First-principles data

With hybrid DFT (HSE06), we obtain for ZnN6 in C2 (+2.4% (010) biaxial strain) (remark: doubtful) an electron effective mass of 1.40 mₑ.
With hybrid DFT (HSE06), we obtain for ordered In0.75Al0.25As0.5Sb0.5 in Amm2 a calculated band-gap energy of 0.4 eV.